compound, symmetry, functional, bulk modulus [GPa]
ordered Zr0.2Ti0.8Fe, "P4/mmm, tetragonal", MACE-MPA-0 (machine-learned potential), 172